At the GFN1-xTB (tight binding) level, monoclinic In2AlGa3P4As2 [C2] shows an incompressibility of 68 GPa.

According to PET-OMat-S (machine-learned potential), MoAsP [P1] has an incompressibility of 153 GPa.

At the DFT (PBEsol) level, cubic HfIrCoAl [F-43m] shows an incompressibility of 206 GPa.

At the DFT (r2SCAN) level, CaVCrB6 [Imm2] shows an incompressibility of 214 GPa.

According to DFT (PBEsol), monoclinic NbMoWPt2Si6 [Cm] has an incompressibility of 202 GPa.

According to DFT (PBEsol), Mg4Au6InHg [P2/m] has an incompressibility of 99 GPa.

At the PET-OMat-S (machine-learned potential) level, orthorhombic IrCu [Fddd] shows an incompressibility of 233 GPa.

According to DFT (PBEsol), GaAl4P2Sb3 [Cm] has an incompressibility of 64 GPa.

According to DFT (PBEsol), HfNbTi2C4 [Cm] has an incompressibility of 273 GPa.

At the SevenNet-l3i5 (machine-learned potential) level, CsRbLa2O4 [P-6m2] shows an incompressibility of 63 GPa.

At the MACE-MPA-0 (machine-learned potential) level, orthorhombic YTaO4 [Pmn21] shows an incompressibility of 115 GPa.

According to DFT (PBEsol), monoclinic SrW2O6 [C2/m] has an incompressibility of 110 GPa.